Relaxed structures from a DFT study of Ru at the coincidence interface of Ir(111) with N-terminated wurtzite AlN(000-1)

They can include metastable forms and reference structures, such as a clean host or a free molecule. Learned potentials proposed many of the starting structures, and made any amorphous part.

A periodic cell (Al36Ir68N36Ru), relaxed in r2SCAN with the first 30 atoms held:
141
Lattice="8.1561 4.7089 0 -8.1561 4.7089 0 0 0 23.4527" pbc="T T T"
N -0.908 1.564 20.079
N -3.626 3.134 20.088
N 1.811 3.134 20.088
N -3.626 6.273 20.079
N 1.811 6.273 20.079
N -0.908 7.843 20.088
N -6.345 4.703 20.174
N -0.908 4.703 20.174
N 4.53 4.703 20.174
Al -2.703 1.592 20.73
Al 2.735 1.592 20.73
Al 0.014 3.104 20.73
Al -2.753 4.704 20.73
Al 2.684 4.704 20.73
Al 8.121 4.704 20.73
Al 0.016 6.301 20.73
Al -2.704 7.813 20.73
Al 2.733 7.813 20.73
Ir -2.273 2.333 23.183
Ir 3.165 2.333 23.183
Ir 0.44 2.362 23.183
Ir -6.345 4.703 23.171
Ir -3.609 4.707 23.183
Ir -0.908 4.703 23.171
Ir 1.828 4.707 23.183
Ir 4.53 4.703 23.171
Ir 7.265 4.707 23.183
Ir 0.446 7.042 23.183
Ir -2.278 7.071 23.183
Ir 3.159 7.071 23.183
Ir -0.909 1.564 1.945
Ir 1.821 1.558 1.931
Ir -4.997 3.911 1.931
Ir -2.269 3.931 1.931
Ir 0.441 3.911 1.93
Ir 3.168 3.931 1.932
Ir 5.878 3.911 1.93
Ir -3.627 6.273 1.945
Ir -0.897 6.267 1.932
Ir 1.81 6.273 1.944
Ir 4.54 6.267 1.931
Ir 0.449 8.64 1.931
Ir -3.626 3.132 4.127
Ir 1.81 3.134 4.127
Ir -0.906 7.844 4.127
Ir 0.465 0.79 4.158
Ir -0.922 3.142 4.158
Ir 4.516 3.139 4.16
Ir -4.981 5.475 4.158
Ir -2.257 5.499 4.159
Ir 0.455 5.474 4.156
Ir 3.183 5.498 4.157
Ir 5.892 5.473 4.157
Ir 1.797 7.85 4.157
Ir 0.455 2.349 6.365
Ir 3.176 2.349 6.372
Ir -2.266 2.352 6.366
Ir -6.343 4.704 6.373
Ir -3.626 4.709 6.371
Ir -0.907 4.706 6.372
Ir 1.811 4.705 6.365
Ir 4.53 4.703 6.372
Ir 7.248 4.703 6.365
Ir -2.269 7.056 6.372
Ir 0.453 7.061 6.365
Ir 3.173 7.058 6.365
Ir -0.906 1.566 8.621
Ir 1.795 1.578 8.587
Ir -2.268 3.898 8.586
Ir 0.48 3.938 8.589
Ir 3.184 3.873 8.595
Ir 5.91 3.929 8.585
Ir -4.951 3.954 8.594
Ru -3.625 6.275 8.634
Ir -0.953 6.286 8.596
Ir 1.814 6.275 8.619
Ir 4.502 6.29 8.591
Ir 0.454 8.595 8.59
Ir 0.323 0.551 10.726
Ir -0.646 3.137 10.725
Ir 4.78 3.139 10.717
Ir -2.388 5.27 10.719
Ir 3.041 5.263 10.724
Ir -5.113 5.703 10.719
Ir 0.322 5.713 10.724
Ir 5.758 5.713 10.726
Ir 2.071 7.845 10.723
N 0.012 0.027 12.724
N -0.034 3.13 12.723
N 5.403 3.127 12.718
N -2.71 4.737 12.718
N 2.731 4.737 12.723
N -5.415 6.249 12.718
N 0.02 6.246 12.722
N 5.458 6.247 12.723
N 2.683 7.84 12.722
Al -3.626 3.135 13.169
Al 1.812 3.135 13.169
Al -0.907 7.843 13.169
Al -0.907 1.565 13.293
Al -6.344 4.706 13.267
Al -0.909 4.704 13.266
Al 4.532 4.703 13.267
Al -3.626 6.274 13.292
Al 1.812 6.274 13.293
N -3.626 3.134 15.108
N 1.811 3.135 15.108
N -0.907 7.843 15.108
N -0.907 1.565 15.182
N -6.344 4.705 15.163
N -0.908 4.704 15.163
N 4.53 4.703 15.163
N -3.626 6.274 15.182
N 1.811 6.274 15.182
Al 2.709 1.568 15.729
Al -5.432 3.141 15.729
Al 0.006 3.141 15.729
Al -2.718 4.695 15.729
Al 2.72 4.695 15.729
Al -0.01 6.276 15.729
Al 5.427 6.276 15.729
Al -2.713 7.849 15.729
Al 0.001 9.404 15.729
N -5.437 3.143 17.63
N 0.001 3.143 17.63
N 5.438 3.142 17.63
N -2.714 4.698 17.63
N 2.724 4.698 17.63
N -5.447 6.271 17.63
N -0.01 6.271 17.63
N 5.428 6.271 17.63
N 0.005 9.407 17.63
Al -0.907 1.564 18.19
Al -3.626 3.134 18.206
Al 1.811 3.134 18.206
Al -6.345 4.704 18.227
Al -0.908 4.704 18.227
Al 4.53 4.704 18.227
Al -3.626 6.273 18.19
Al 1.811 6.273 18.19
Al -0.907 7.843 18.206

A periodic cell (Al36Ir68N36Ru), relaxed in r2SCAN with the first 30 atoms held:
141
Lattice="8.1561 4.7089 0 -8.1561 4.7089 0 0 0 23.4527" pbc="T T T"
N -0.908 1.564 20.079
N -3.626 3.134 20.088
N 1.811 3.134 20.088
N -3.626 6.273 20.079
N 1.811 6.273 20.079
N -0.908 7.843 20.088
N -6.345 4.703 20.174
N -0.908 4.703 20.174
N 4.53 4.703 20.174
Al -2.703 1.592 20.73
Al 2.735 1.592 20.73
Al 0.014 3.104 20.73
Al -2.753 4.704 20.73
Al 2.684 4.704 20.73
Al 8.121 4.704 20.73
Al 0.016 6.301 20.73
Al -2.704 7.813 20.73
Al 2.733 7.813 20.73
Ir -2.273 2.333 23.183
Ir 3.165 2.333 23.183
Ir 0.44 2.362 23.183
Ir -6.345 4.703 23.171
Ir -3.609 4.707 23.183
Ir -0.908 4.703 23.171
Ir 1.828 4.707 23.183
Ir 4.53 4.703 23.171
Ir 7.265 4.707 23.183
Ir 0.446 7.042 23.183
Ir -2.278 7.071 23.183
Ir 3.159 7.071 23.183
Ir -0.908 1.564 1.942
Ir 1.822 1.559 1.93
Ir -4.997 3.912 1.931
Ir -2.269 3.931 1.931
Ir 0.441 3.912 1.93
Ir 3.168 3.931 1.933
Ir 5.877 3.912 1.931
Ir -3.627 6.274 1.944
Ir -0.897 6.267 1.931
Ir 1.811 6.273 1.944
Ir 4.54 6.267 1.932
Ir 0.449 8.641 1.931
Ir -3.626 3.132 4.13
Ir 1.812 3.134 4.131
Ir -0.908 7.843 4.129
Ir 0.464 0.791 4.157
Ir -0.921 3.141 4.158
Ir 4.515 3.142 4.16
Ir -4.982 5.472 4.152
Ir -2.255 5.499 4.157
Ir 0.454 5.475 4.154
Ir 3.183 5.498 4.16
Ir 5.895 5.475 4.152
Ir 1.797 7.849 4.158
Ir -2.267 2.35 6.364
Ir 0.454 2.35 6.366
Ir 3.17 2.353 6.37
Ir -6.344 4.705 6.37
Ir -3.627 4.703 6.364
Ir -0.906 4.704 6.37
Ir 1.815 4.702 6.374
Ir 4.518 4.698 6.392
Ir 7.246 4.704 6.361
Ir -2.265 7.057 6.365
Ir 0.451 7.06 6.364
Ir 3.172 7.059 6.367
Ir -0.902 1.567 8.62
Ir 1.791 1.593 8.587
Ir -4.957 3.942 8.589
Ir -2.262 3.887 8.59
Ir 0.489 3.938 8.591
Ru 3.183 3.896 8.588
Ir 5.904 3.94 8.583
Ir -3.632 6.29 8.62
Ir -0.933 6.29 8.59
Ir 1.815 6.268 8.62
Ir 4.498 6.282 8.589
Ir 0.454 8.601 8.589
Ir 0.324 0.552 10.726
Ir -0.647 3.135 10.723
Ir 4.804 3.133 10.724
Ir -2.396 5.264 10.724
Ir 3.048 5.258 10.715
Ir -5.117 5.719 10.724
Ir 0.325 5.709 10.724
Ir 5.756 5.707 10.723
Ir 2.069 7.849 10.722
N 0.012 0.025 12.723
N -0.035 3.128 12.722
N 5.403 3.129 12.728
N -2.707 4.735 12.721
N 2.731 4.73 12.716
N -5.417 6.244 12.722
N 0.021 6.244 12.722
N 5.457 6.244 12.721
N 2.684 7.836 12.719
Al -3.626 3.133 13.168
Al 1.812 3.132 13.169
Al -0.907 7.841 13.172
Al -0.907 1.563 13.292
Al -6.344 4.701 13.267
Al -0.907 4.702 13.267
Al 4.529 4.702 13.268
Al -3.626 6.272 13.293
Al 1.813 6.27 13.289
N -3.626 3.133 15.107
N 1.811 3.133 15.108
N -0.906 7.841 15.109
N -0.908 1.563 15.182
N -6.344 4.702 15.163
N -0.907 4.702 15.163
N 4.529 4.703 15.164
N -3.626 6.272 15.183
N 1.812 6.271 15.18
Al 2.709 1.566 15.73
Al -5.431 3.138 15.729
Al 0.006 3.139 15.729
Al -2.718 4.693 15.729
Al 2.719 4.693 15.73
Al -0.009 6.274 15.729
Al 5.427 6.275 15.729
Al -2.713 7.848 15.729
Al 0.001 9.402 15.729
N -5.437 3.141 17.629
N 0.001 3.142 17.63
N 5.438 3.142 17.63
N -2.714 4.697 17.63
N 2.724 4.697 17.63
N -5.447 6.27 17.63
N -0.009 6.27 17.63
N 5.428 6.27 17.63
N 0.005 9.406 17.63
Al -0.907 1.564 18.19
Al -3.626 3.133 18.206
Al 1.811 3.133 18.206
Al -6.345 4.703 18.227
Al -0.907 4.703 18.227
Al 4.53 4.703 18.227
Al -3.626 6.273 18.19
Al 1.811 6.272 18.19
Al -0.908 7.842 18.206

A periodic cell (Al36Ir68N36Ru), relaxed in r2SCAN with the first 30 atoms held:
141
Lattice="8.1561 4.7089 0 -8.1561 4.7089 0 0 0 23.4527" pbc="T T T"
N -0.908 1.564 20.079
N -3.626 3.134 20.088
N 1.811 3.134 20.088
N -3.626 6.273 20.079
N 1.811 6.273 20.079
N -0.908 7.843 20.088
N -6.345 4.703 20.174
N -0.908 4.703 20.174
N 4.53 4.703 20.174
Al -2.703 1.592 20.73
Al 2.735 1.592 20.73
Al 0.014 3.104 20.73
Al -2.753 4.704 20.73
Al 2.684 4.704 20.73
Al 8.121 4.704 20.73
Al 0.016 6.301 20.73
Al -2.704 7.813 20.73
Al 2.733 7.813 20.73
Ir -2.273 2.333 23.183
Ir 3.165 2.333 23.183
Ir 0.44 2.362 23.183
Ir -6.345 4.703 23.171
Ir -3.609 4.707 23.183
Ir -0.908 4.703 23.171
Ir 1.828 4.707 23.183
Ir 4.53 4.703 23.171
Ir 7.265 4.707 23.183
Ir 0.446 7.042 23.183
Ir -2.278 7.071 23.183
Ir 3.159 7.071 23.183
Ir -0.91 1.563 1.944
Ir 1.821 1.558 1.931
Ir -4.998 3.911 1.93
Ir -2.27 3.931 1.931
Ir 0.439 3.911 1.931
Ir 3.167 3.93 1.93
Ir 5.877 3.91 1.93
Ir -3.628 6.272 1.944
Ir -0.898 6.268 1.932
Ir 1.809 6.273 1.944
Ir 4.538 6.266 1.933
Ir 0.448 8.64 1.931
Ir -3.627 3.133 4.129
Ir 1.809 3.133 4.13
Ir -0.909 7.841 4.129
Ir 0.461 0.79 4.158
Ir -0.923 3.139 4.158
Ir 4.513 3.14 4.157
Ir -4.985 5.474 4.156
Ir -2.257 5.498 4.155
Ir 0.453 5.472 4.156
Ir 3.182 5.499 4.155
Ir 5.892 5.473 4.157
Ir 1.795 7.849 4.157
Ir -2.268 2.349 6.365
Ir 0.452 2.35 6.368
Ir 3.168 2.351 6.367
Ir -6.348 4.704 6.371
Ir -3.632 4.706 6.359
Ir -0.908 4.703 6.372
Ir 1.811 4.704 6.361
Ir 4.529 4.703 6.371
Ir 7.247 4.699 6.361
Ir -2.268 7.056 6.366
Ir 0.451 7.059 6.367
Ir 3.17 7.057 6.365
Ir -0.906 1.576 8.634
Ir 1.779 1.577 8.599
Ir -4.96 3.937 8.587
Ir -2.266 3.882 8.589
Ir 0.466 3.93 8.61
Ir 3.167 3.888 8.591
Ir 5.914 3.939 8.591
Ir -3.628 6.27 8.623
Ir -0.939 6.284 8.591
Ir 1.81 6.272 8.623
Ir 4.498 6.286 8.589
Ir 0.451 8.596 8.592
Ir 0.312 0.551 10.731
Ru -0.645 3.149 10.714
Ir 4.788 3.135 10.726
Ir -2.393 5.247 10.728
Ir 3.041 5.263 10.73
Ir -5.114 5.706 10.731
Ir 0.313 5.711 10.727
Ir 5.757 5.717 10.722
Ir 2.079 7.846 10.728
N 0.015 0.025 12.725
N -0.023 3.13 12.71
N 5.406 3.13 12.722
N -2.699 4.732 12.727
N 2.736 4.737 12.726
N -5.412 6.246 12.725
N 0.025 6.249 12.723
N 5.466 6.252 12.719
N 2.689 7.839 12.725
Al -3.621 3.134 13.174
Al 1.815 3.135 13.172
Al -0.905 7.843 13.173
Al -0.898 1.57 13.288
Al -6.34 4.703 13.269
Al -0.897 4.702 13.265
Al 4.537 4.707 13.267
Al -3.62 6.273 13.293
Al 1.816 6.275 13.294
N -3.622 3.134 15.111
N 1.818 3.134 15.111
N -0.904 7.843 15.11
N -0.903 1.566 15.18
N -6.341 4.704 15.165
N -0.902 4.703 15.163
N 4.535 4.705 15.163
N -3.621 6.273 15.183
N 1.815 6.274 15.184
Al 2.713 1.567 15.73
Al -5.428 3.141 15.731
Al 0.011 3.14 15.729
Al -2.713 4.695 15.729
Al 2.724 4.695 15.73
Al -0.007 6.276 15.73
Al 5.433 6.277 15.73
Al -2.71 7.85 15.73
Al 0.004 9.405 15.729
N -5.434 3.143 17.631
N 0.003 3.142 17.63
N 5.44 3.143 17.63
N -2.711 4.698 17.63
N 2.727 4.698 17.63
N -5.444 6.271 17.631
N -0.007 6.271 17.63
N 5.431 6.271 17.63
N 0.007 9.407 17.63
Al -0.905 1.565 18.191
Al -3.624 3.134 18.206
Al 1.814 3.134 18.206
Al -6.343 4.704 18.228
Al -0.905 4.703 18.228
Al 4.532 4.704 18.228
Al -3.624 6.273 18.191
Al 1.813 6.273 18.191
Al -0.906 7.843 18.206

A periodic cell (Al36Ir69N36Ru), relaxed in r2SCAN with the first 30 atoms held:
142
Lattice="8.1561 4.7089 0 -8.1561 4.7089 0 0 0 23.4527" pbc="T T T"
N -0.908 1.564 20.079
N -3.626 3.134 20.088
N 1.811 3.134 20.088
N -3.626 6.273 20.079
N 1.811 6.273 20.079
N -0.908 7.843 20.088
N -6.345 4.703 20.174
N -0.908 4.703 20.174
N 4.53 4.703 20.174
Al -2.703 1.592 20.73
Al 2.735 1.592 20.73
Al 0.014 3.104 20.73
Al -2.753 4.704 20.73
Al 2.684 4.704 20.73
Al 8.121 4.704 20.73
Al 0.016 6.301 20.73
Al -2.704 7.813 20.73
Al 2.733 7.813 20.73
Ir -2.273 2.333 23.183
Ir 3.165 2.333 23.183
Ir 0.44 2.362 23.183
Ir -6.345 4.703 23.171
Ir -3.609 4.707 23.183
Ir -0.908 4.703 23.171
Ir 1.828 4.707 23.183
Ir 4.53 4.703 23.171
Ir 7.265 4.707 23.183
Ir 0.446 7.042 23.183
Ir -2.278 7.071 23.183
Ir 3.159 7.071 23.183
Ir -0.91 1.564 1.94
Ir 1.821 1.557 1.928
Ir -4.997 3.91 1.925
Ir -2.271 3.931 1.926
Ir 0.439 3.912 1.927
Ir 3.169 3.931 1.927
Ir 5.877 3.91 1.927
Ir -3.627 6.272 1.94
Ir -0.897 6.267 1.927
Ir 1.811 6.273 1.94
Ir 4.541 6.268 1.926
Ir 0.449 8.64 1.927
Ir -3.626 3.134 4.121
Ir 1.811 3.134 4.118
Ir -2.263 5.503 4.136
Ir 5.9 5.478 4.136
Ir -0.907 7.842 4.126
Ir 1.797 7.84 4.136
Ir 0.464 0.785 4.153
Ir -0.916 3.141 4.153
Ir 4.519 3.144 4.153
Ir -4.986 5.478 4.152
Ir 0.45 5.476 4.152
Ir 3.18 5.493 4.153
Ir -2.265 2.349 6.35
Ir -3.625 4.705 6.349
Ir 3.171 7.058 6.349
Ir 0.456 2.344 6.35
Ir 3.174 2.355 6.351
Ir -6.338 4.699 6.36
Ir -0.914 4.702 6.36
Ir 1.806 4.705 6.352
Ir 4.531 4.711 6.36
Ir 7.24 4.703 6.362
Ir -2.259 7.051 6.361
Ir 0.456 7.067 6.362
Ir -0.93 1.541 8.598
Ir 1.768 1.554 8.572
Ir -4.955 3.931 8.575
Ir -2.272 3.887 8.576
Ir 3.203 3.887 8.572
Ir 5.914 3.93 8.591
Ir 0.465 3.962 8.572
Ir -3.592 6.263 8.598
Ir -0.928 6.29 8.592
Ir 1.805 6.306 8.598
Ir 4.506 6.294 8.576
Ir 0.448 8.601 8.592
Ru 1.812 3.135 10.613
Ir 0.349 0.607 10.727
Ir -0.758 3.137 10.724
Ir 4.733 3.129 10.726
Ir -2.399 5.26 10.724
Ir 3.101 5.356 10.724
Ir -5.064 5.616 10.724
Ir 0.355 5.665 10.727
Ir 5.758 5.72 10.725
Ir 2.077 7.842 10.724
N 0.012 0.033 12.72
N 5.398 3.127 12.72
N -2.703 4.737 12.739
N 0.026 6.245 12.72
N 5.457 6.245 12.739
N 2.683 7.842 12.738
N -0.031 3.131 12.759
N 2.729 4.733 12.76
N -5.419 6.251 12.759
Al -3.625 3.135 13.178
Al -0.907 7.844 13.159
Al -0.91 1.561 13.303
Al 1.812 3.135 13.305
Al -6.349 4.701 13.28
Al -0.908 4.711 13.28
Al 4.536 4.702 13.279
Al -3.62 6.274 13.303
Al 1.81 6.28 13.303
N -3.626 3.135 15.119
N -0.907 7.844 15.105
N -0.907 1.565 15.195
N 1.812 3.135 15.177
N -6.347 4.705 15.176
N -0.906 4.706 15.176
N 4.531 4.702 15.176
N -3.625 6.274 15.194
N 1.812 6.275 15.195
Al -5.431 3.141 15.737
Al -2.717 4.695 15.737
Al -0.01 6.28 15.737
Al 5.427 6.277 15.737
Al -2.71 7.849 15.736
Al -0.001 9.402 15.736
Al -0.009 3.141 15.756
Al 2.728 4.708 15.756
Al -5.44 6.264 15.756
N -5.436 3.143 17.635
N -0.003 3.143 17.645
N 5.439 3.143 17.635
N -2.713 4.698 17.635
N 2.726 4.701 17.645
N -5.445 6.268 17.645
N -0.01 6.272 17.635
N 5.428 6.271 17.635
N 0.005 9.406 17.635
Al -0.909 1.563 18.197
Al -3.626 3.134 18.21
Al 1.811 3.134 18.211
Al -6.346 4.701 18.235
Al -0.909 4.706 18.235
Al 4.533 4.704 18.235
Al -3.623 6.273 18.197
Al 1.811 6.276 18.197
Al -0.907 7.843 18.211

A periodic cell (Al36Ir69N36Ru), relaxed in r2SCAN with the first 30 atoms held:
142
Lattice="8.1561 4.7089 0 -8.1561 4.7089 0 0 0 23.4527" pbc="T T T"
N -0.908 1.564 20.079
N -3.626 3.134 20.088
N 1.811 3.134 20.088
N -3.626 6.273 20.079
N 1.811 6.273 20.079
N -0.908 7.843 20.088
N -6.345 4.703 20.174
N -0.908 4.703 20.174
N 4.53 4.703 20.174
Al -2.703 1.592 20.73
Al 2.735 1.592 20.73
Al 0.014 3.104 20.73
Al -2.753 4.704 20.73
Al 2.684 4.704 20.73
Al 8.121 4.704 20.73
Al 0.016 6.301 20.73
Al -2.704 7.813 20.73
Al 2.733 7.813 20.73
Ir -2.273 2.333 23.183
Ir 3.165 2.333 23.183
Ir 0.44 2.362 23.183
Ir -6.345 4.703 23.171
Ir -3.609 4.707 23.183
Ir -0.908 4.703 23.171
Ir 1.828 4.707 23.183
Ir 4.53 4.703 23.171
Ir 7.265 4.707 23.183
Ir 0.446 7.042 23.183
Ir -2.278 7.071 23.183
Ir 3.159 7.071 23.183
Ir -0.907 1.563 1.938
Ir 1.822 1.554 1.927
Ir -4.996 3.908 1.925
Ir -2.268 3.929 1.927
Ir 0.441 3.91 1.926
Ir 3.17 3.93 1.927
Ir 5.879 3.908 1.927
Ir -3.627 6.27 1.939
Ir -0.895 6.265 1.927
Ir 1.812 6.269 1.939
Ir 4.543 6.265 1.925
Ir 0.45 8.638 1.928
Ir -3.624 3.13 4.12
Ir 1.814 3.128 4.117
Ir -2.259 5.498 4.138
Ir 5.903 5.473 4.137
Ir -0.904 7.839 4.125
Ir 1.8 7.837 4.135
Ir 0.467 0.78 4.153
Ir -0.916 3.138 4.152
Ir 4.524 3.138 4.152
Ir -4.982 5.472 4.153
Ir 0.452 5.472 4.152
Ir 3.185 5.488 4.151
Ir 0.46 2.339 6.346
Ir 3.18 2.349 6.348
Ir -3.617 4.698 6.349
Ir 1.811 4.697 6.349
Ir 3.175 7.048 6.34
Ir -2.259 2.342 6.351
Ir -6.334 4.695 6.363
Ir -0.905 4.695 6.368
Ir 4.536 4.704 6.364
Ir 7.245 4.697 6.365
Ir -2.252 7.047 6.357
Ir 0.461 7.061 6.361
Ir -0.92 1.539 8.6
Ir 1.793 1.51 8.564
Ir -4.946 3.921 8.575
Ir -2.268 3.877 8.579
Ir 3.225 3.895 8.551
Ir 5.925 3.92 8.599
Ir 0.464 3.955 8.563
Ir -3.6 6.252 8.607
Ir -0.925 6.284 8.595
Ir 1.813 6.296 8.598
Ir 4.511 6.29 8.574
Ir 0.45 8.588 8.597
Ir 1.842 3.088 10.61
Ir 0.36 0.601 10.729
Ir -0.743 3.134 10.738
Ir 4.727 3.123 10.729
Ir -2.392 5.26 10.717
Ir 3.095 5.352 10.733
Ru -5.049 5.583 10.706
Ir 0.352 5.667 10.732
Ir 5.756 5.731 10.728
Ir 2.08 7.841 10.722
N 0.002 0.044 12.72
N 5.391 3.141 12.719
N -2.724 4.753 12.73
N -5.433 6.27 12.748
N 0.017 6.255 12.721
N 5.448 6.256 12.739
N 2.675 7.864 12.737
N -0.066 3.144 12.786
N 2.731 4.764 12.78
Al -3.634 3.146 13.179
Al -0.914 7.854 13.16
Al -0.924 1.569 13.311
Al 1.794 3.158 13.284
Al -6.36 4.721 13.279
Al -0.928 4.727 13.285
Al 4.532 4.716 13.287
Al -3.636 6.291 13.3
Al 1.802 6.301 13.307
N -3.633 3.144 15.12
N -0.914 7.853 15.105
N -0.916 1.571 15.201
N 1.801 3.149 15.17
N -6.354 4.717 15.175
N -0.918 4.72 15.18
N 4.527 4.712 15.181
N -3.635 6.285 15.192
N 1.803 6.289 15.198
Al 5.439 3.148 15.738
Al -5.438 3.153 15.738
Al -2.728 4.706 15.739
Al -0.018 6.29 15.739
Al 5.42 6.286 15.742
Al -0.008 9.411 15.738
Al 2.706 1.571 15.75
Al -0.016 3.152 15.751
Al 2.719 4.717 15.751
N 2.706 1.566 17.643
N -5.44 3.15 17.636
N -0.008 3.149 17.644
N 5.435 3.147 17.636
N -2.719 4.704 17.636
N 2.722 4.707 17.644
N -0.014 6.278 17.636
N 5.423 6.277 17.638
N 0.001 9.411 17.636
Al -0.912 1.568 18.196
Al -3.63 3.14 18.211
Al 1.807 3.14 18.21
Al -6.349 4.708 18.235
Al -0.913 4.711 18.234
Al 4.528 4.709 18.234
Al -3.629 6.278 18.196
Al 1.807 6.281 18.196
Al -0.911 7.848 18.211

A periodic cell (Al36Ir68N36Ru, net moment 0.8 μB), relaxed in r2SCAN with the first 30 atoms held:
141
Lattice="8.1561 4.7089 0 -8.1561 4.7089 0 0 0 23.4527" pbc="T T T"
N -0.908 1.564 20.079
N -3.626 3.134 20.088
N 1.811 3.134 20.088
N -3.626 6.273 20.079
N 1.811 6.273 20.079
N -0.908 7.843 20.088
N -6.345 4.703 20.174
N -0.908 4.703 20.174
N 4.53 4.703 20.174
Al -2.703 1.592 20.73
Al 2.735 1.592 20.73
Al 0.014 3.104 20.73
Al -2.753 4.704 20.73
Al 2.684 4.704 20.73
Al 8.121 4.704 20.73
Al 0.016 6.301 20.73
Al -2.704 7.813 20.73
Al 2.733 7.813 20.73
Ir -2.273 2.333 23.183
Ir 3.165 2.333 23.183
Ir 0.44 2.362 23.183
Ir -6.345 4.703 23.171
Ir -3.609 4.707 23.183
Ir -0.908 4.703 23.171
Ir 1.828 4.707 23.183
Ir 4.53 4.703 23.171
Ir 7.265 4.707 23.183
Ir 0.446 7.042 23.183
Ir -2.278 7.071 23.183
Ir 3.159 7.071 23.183
Ir -0.91 1.564 1.944
Ir 1.82 1.558 1.931
Ir -4.999 3.911 1.93
Ir -2.271 3.931 1.931
Ir 0.439 3.911 1.93
Ir 3.166 3.931 1.931
Ir 5.876 3.911 1.929
Ir -3.628 6.272 1.945
Ir -0.898 6.268 1.931
Ir 1.809 6.273 1.944
Ir 4.538 6.266 1.932
Ir 0.448 8.64 1.931
Ir -3.628 3.134 4.128
Ir 1.809 3.134 4.13
Ir -0.91 7.842 4.129
Ir 0.461 0.791 4.157
Ir -0.924 3.14 4.158
Ir 4.513 3.141 4.157
Ir -4.985 5.474 4.156
Ir -2.258 5.499 4.155
Ir 0.453 5.473 4.155
Ir 3.18 5.499 4.156
Ir 5.891 5.474 4.156
Ir 1.794 7.85 4.157
Ir -2.269 2.35 6.365
Ir 0.451 2.351 6.369
Ir 3.167 2.352 6.367
Ir -6.349 4.704 6.371
Ir -3.633 4.706 6.358
Ir -0.91 4.704 6.37
Ir 1.809 4.705 6.361
Ir 4.528 4.704 6.37
Ir 7.246 4.7 6.361
Ir -2.268 7.057 6.365
Ir 0.45 7.059 6.367
Ir 3.169 7.058 6.364
Ir -0.908 1.575 8.632
Ir 1.778 1.578 8.598
Ir -4.961 3.938 8.586
Ir -2.269 3.884 8.586
Ir 0.466 3.932 8.612
Ir 3.167 3.889 8.591
Ir 5.913 3.94 8.591
Ir -3.629 6.271 8.622
Ir -0.94 6.285 8.591
Ir 1.81 6.273 8.623
Ir 4.498 6.287 8.589
Ir 0.45 8.597 8.591
Ir 0.313 0.551 10.73
Ru -0.649 3.149 10.717
Ir 4.787 3.136 10.726
Ir -2.393 5.251 10.726
Ir 3.041 5.263 10.73
Ir -5.115 5.706 10.73
Ir 0.314 5.716 10.727
Ir 5.756 5.717 10.723
Ir 2.08 7.847 10.728
N 0.016 0.025 12.725
N -0.024 3.13 12.712
N 5.406 3.13 12.721
N -2.698 4.732 12.726
N 2.736 4.737 12.726
N -5.412 6.246 12.725
N 0.025 6.25 12.724
N 5.466 6.252 12.72
N 2.69 7.839 12.725
Al -3.621 3.135 13.174
Al 1.816 3.135 13.173
Al -0.905 7.843 13.173
Al -0.898 1.569 13.289
Al -6.34 4.703 13.269
Al -0.897 4.702 13.267
Al 4.537 4.707 13.267
Al -3.619 6.273 13.293
Al 1.816 6.275 13.295
N -3.622 3.134 15.111
N 1.818 3.134 15.111
N -0.904 7.843 15.11
N -0.902 1.566 15.181
N -6.341 4.704 15.165
N -0.902 4.703 15.163
N 4.535 4.705 15.163
N -3.621 6.273 15.182
N 1.815 6.274 15.184
Al 2.714 1.567 15.73
Al -5.428 3.141 15.731
Al 0.011 3.14 15.729
Al -2.713 4.695 15.73
Al 2.725 4.696 15.73
Al -0.006 6.276 15.73
Al 5.433 6.277 15.73
Al -2.709 7.85 15.73
Al 0.004 9.404 15.73
N -5.434 3.143 17.631
N 0.003 3.142 17.63
N 5.44 3.143 17.63
N -2.711 4.698 17.63
N 2.727 4.698 17.631
N -5.444 6.271 17.631
N -0.007 6.271 17.631
N 5.431 6.271 17.63
N 0.007 9.407 17.63
Al -0.905 1.565 18.191
Al -3.624 3.134 18.206
Al 1.814 3.134 18.206
Al -6.343 4.704 18.228
Al -0.905 4.703 18.228
Al 4.532 4.704 18.228
Al -3.624 6.273 18.191
Al 1.813 6.273 18.191
Al -0.906 7.843 18.206
